Calculated properties

Compound; Symmetry; Theory; Conduction-band effective mass [mₑ]
ordered Mg0.8Zn0.2S; R3m, #160; r2SCAN+D4; 0.27